r2SCAN predicts that Ti2NbBC2O in P-3m1 has a ΔEf of -1.36 eV/atom.